Calculated properties

Within DFT (PBE), a Ga substitutional on Li (Ga_Li) (next to 8 Li) in cubic Li3Au (Fm-3m, cubic) (1/24 substitution) (remark: doubtful: it includes the strain energy of another functional's geometry) is found to have a substitution energy of -0.12 eV.